optB88-vdW gives Nb3Se2 in I4/mmm a volume of 20.1 Å³ per atom.
r2SCAN gives Ba4ScPb3O12 in Im-3m a density of states within about 0.4 eV of the Fermi level of 0.664 states/eV per atom.
PBEsol predicts that v_W^× (site 1 of 2) in C5Si2TiW2 in #156 (40-atom cell, μ_i = μ_i(pure element)) has a formation energy of 2.57 eV.
PBEsol predicts that v_Rh^× in CaRh2Y in #123 (32-atom supercell) has a density of states within about 0.4 eV of the Fermi level of 0.430 states/eV per atom.